First-principles data

amorphous-phase InGaZnO4, 24 In atoms, defect-free, quenched sample 6 by LAK on r2SCAN geometries (remark: such values missed their lab check, which had only other elements; a learned potential made the glass) → mean size of the quadrupole coupling C_Q of ¹¹⁵In (over all) 189 MHz, mean size of the quadrupole coupling C_Q of ¹¹⁵In (over the 7 bonded to 5 O) 210 MHz, mean size of the quadrupole coupling C_Q of ¹¹⁵In (over the 16 bonded to 6 O) 174 MHz